First-principles data

Within HSE06 on r²SCAN geometries, an O vacancy holding one H (charge 0; as H on metal; the missing O was bonded to 2 In and 1 Zn; nearest metals Zn at 1.7 Å, In at 2.3 Å, In at 2.4 Å, Ga at 3.2 Å and Ga at 3.7 Å) in low-density amorphous structure of InGaZnO<sub>4</sub> at 4.75 grams per cubic centimetre (remark: not checked against measurements; a learned potential made the glass; this form is never the stable one in HSE06) is found to have a standard deviation σ of the entire In, Ga and H hyperfine pattern in ESR of 518.9 mT, a square root of the second central moment of the full EPR spectrum due to In, Ga and H hyperfine interactions without the nucleus contributing most of 32.9 mT and a normalized participation ratio of the spin density (~170-atom cell) of 0.029.